Within rev-vdW-DF2, ring-C6 adsorbed on Al-terminated Al3Ta(110) (ring-C6: a ring of bare carbon atoms) (remark: this method missed its lab check) is found to have a formation energy (reference species: CH$_4$(g), H$_2$(g)) of 11.85 eV.

unsupported single-layer h-BN containing one N monovacancy (V_N) with a single P atom on it (the relaxed defect's two sides differ, and one is called the upper, where it lands from below) was studied in r2SCAN+rVV10, where its height above the sheet's mid-plane equals -1.29 Å, its net atomic charge of P from Bader analysis equals -0.46 e, its magnetic moment in the PAW sphere of P equals 0.00 μB, its minimum interatomic distance d$_{min}$ between guest phosphorus and the sheet's boron equals 1.88 Å, its maximum displacement of the membrane atoms equals 0.87 Å and its net spin moment equals 0.00 Bohr magnetons.

gaseous CH2FCl (name: chlorofluoromethane) was studied in ωB97M-V//ωB97X-D3(BJ), where its Cl 3p contribution to the hole orbital after ionisation without geometry relaxation equals 81 %, its H 1s contribution to the hole orbital after ionisation without geometry relaxation equals 10 % and its √⟨r²⟩ of the orbital emptied upon vertical ionization equals 1.4 Å.

Ni2TiIn [Fm-3m] (r2SCAN structure) was studied in r2SCAN + Boltzmann transport with a constant mean free path (remark: not checked against measurements; the lattice has imaginary phonons at 295 K in one or more functionals), where its [ρ(B) − ρ(0)]/ρ(0) (orbital, B ⊥ J, mean of three axes, Bλ = 100 T nm) equals 1.3 %, its [ρ(B) − ρ(0)]/ρ(0) (orbital, B ⊥ J, mean of three axes, Bλ = 1000 T nm) equals 39 %, its longitudinal orbital MR ratio [ρ(B) − ρ(0)]/ρ(0) at Bℓ = 100 T nm, three-axis mean equals 0.90 % and its longitudinal orbital MR ratio [ρ(B) − ρ(0)]/ρ(0) at Bℓ = 1000 T nm, three-axis mean equals 14 %.

Within HSE, silicon at an interstitial site ($\mathrm{Si_{i}}$) in zinc-blende GaP [F-43m] (remark: the guest may have taken a host atom's site) is found to have a nearest-neighbor Si-P distance (charge state 0) of 2.23 Å, a nearest-neighbor Si-Ga distance (charge state -1) of 2.33 Å and a nearest-neighbor Si-Ga distance (charge state -2) of 2.31 Å.

the reaction N(CH3)2* + HI* → HN(CH3)2* + I* on W(110) was studied in harmonic transition-state theory on rev-vdW-DF2 (remark: this method missed its lab check on barriers), where its log10 of the forward reaction rate per site in s⁻¹ at unit coverages and 200 °C equals 8.2, its log10 of the forward reaction rate per site in s⁻¹ at unit coverages and 300 °C equals 9.0, its log10 of the forward reaction rate per site in s⁻¹ at unit coverages and 400 °C equals 9.7 and its log10(k$_{rev}$/s⁻¹) at 300 °C, per site at unit coverages equals -3.6.

a neutral Ne atom interacting with a neutral Tl atom in vacuum (lowest state identified, negative values mean the thallium end is negative) was studied in scalar-relativistic r2SCAN, where its electric dipole moment at an internuclear distance of 0.6 Å equals -1.35 D, its electric dipole moment at an internuclear distance of 0.7 Å equals -1.09 D, its electric dipole moment at an internuclear distance of 0.8 Å equals -0.63 D, its electric dipole moment at an internuclear distance of 0.9 Å equals -2.04 D, its electric dipole moment at an internuclear distance of 1 Å equals -4.35 D and its electric dipole moment at an internuclear distance of 1.1 Å equals -3.59 D.

Within HISS, a Si dangling bond (backed by three O) near the interface of SiO2 on Si0.75Ge0.25(110) strained to Si (4.3 Å into the amorphous SiO2 from interface 2, total charge 0, reaction: Si• + H2O → Si-OH + H) (remark: one path at one site in one model; an end point may not be fully relaxed; not checked against measurements) is found to have an E$_{TS}$ − E$_{IS}$ of 0.32 eV, a backward barrier of 1.04 eV and a ΔE$_{rxn}$ of -0.73 eV.